Computed values

When a surface Si atom (bonded to 3 N, and to O of the adsorbate; 0.3 Å below the adsorbate-free surface's top heavy atom; Si-N 1.62 to 1.79 Å, Si-adsorbate O 1.75 Å) beside intact adsorbed Si(OEt)4 on clean β-Si₃N₄(0001) slab (surface concentration Γ = 0.67 nm⁻²) is calculated with r2SCAN on r2SCAN+rVV10 geometries (remark: the surface is metastable, as it has a lower form; partly dissociated, with a bond stretched by over 18%), the Bader charge on Si in the ground state is 3.08 e and the Bader charge on core-ionised Si, counting the hole's positive charge is 3.05 e. We ran r2SCAN on r2SCAN+rVV10 geometries on a Si atom (in H8NSi3; bonded to 3 H and N; one of 2 alike) of reacted trisilylamine (split into FH8NSi3 (with F from the slab, with no bond to the surface) and H (on Si)) on silicon (100) surface in the 2×1 reconstruction with one fluorine atom bonded to each dimer atom (surface concentration Γ = 0.85 nm⁻²) (remark: other products may be lower) and found that its Bader charge on Si in the ground state is 2.73 e, its Bader charge on core-ionised Si, counting the hole's positive charge is 2.10 e, its screening electrons gained by the adsorbate with the core hole (Bader count, which overstates charge transfer) is 0.07 and its range (max − min) of Si 2p3/2 shifts over like atoms in the initial-state approximation is 0.06 eV. We ran r2SCAN on r2SCAN+rVV10 geometries on a surface Si atom (bonded to O and 2 C, and to N of the adsorbate; 1.5 Å below the adsorbate-free surface's top heavy atom) beside reacted NH (turned into CH4N (with CH3 from the slab, on Si)) on (101) face of alpha-cristobalite SiO₂ with 2.4 O-bound trimethylsilyl groups and 2.4 OH groups per square nanometre (surface concentration Γ = 0.61 nm⁻²) (remark: one of several forms of this termination; other products may be lower) and found that its Bader charge on Si in the ground state is 2.98 e and its Bader charge on core-ionised Si, counting the hole's positive charge is 2.48 e. We ran r2SCAN on r2SCAN+rVV10 geometries on a Si atom (in SiH3; bonded to 3 H, and to C of the surface) of reacted SiH4 (split into SiH3 (on C) and H (on Si)) on bare 4H-SiC(11-20) (coverage 0.93 per nm²) (remark: other products may be lower) and found that its Bader charge on Si in the ground state is 2.62 e, its Bader charge on core-ionised Si, counting the hole's positive charge is 1.60 e and its screening electrons gained by the adsorbate with the core hole (Bader count, which overstates charge transfer) is 0.82.